- low-density a-InGaZnO4 model with ρ = 4.75 g·cm⁻³, O atom (bonded to 1 In, 1 Ga and 2 Zn; 2.67 Å from the defect) at an O vacancy (charge +2; the missing O was bonded to 2 In, 1 Ga and 1 Zn; nearest metals Ga at 2.1 Å, In at 2.2 Å, In at 2.7 Å, Zn at 2.9 Å and Ga at 3.1 Å): DFT (r2SCAN) (remark: not checked against measurements; a learned potential made the glass; includes a lasting rearrangement of the glass; without the cell's charged background, about 0.2 eV higher per unit of positive charge; with the core hole its sign may differ) initial-state O 1s binding energy relative to the average for oxygen in the defect-free film 0.82 eV, initial-state O 1s core-level shift (CLS) from the same atom's binding energy in the pristine structure 0.50 eV